Computed values

La2O3 [P-3m1], A-type structure, in tension along [10-10], other stresses relaxed
functional: r²SCAN
distance between the La-O neighbours that the load stretches most (at 0% tensile strain): 2.726 Å
distance between the La-O neighbours that the load stretches most (at 1% tensile strain): 2.769 Å
distance between the La-O neighbours that the load stretches most (at 2.5% tensile strain): 2.836 Å
distance between the La-O neighbours that the load stretches most (at 5% tensile strain): 2.953 Å
distance between the La-O neighbours that the load stretches most (at 7.5% tensile strain): 3.071 Å
distance between the La-O neighbours that the load stretches most (at 10% tensile strain): 3.191 Å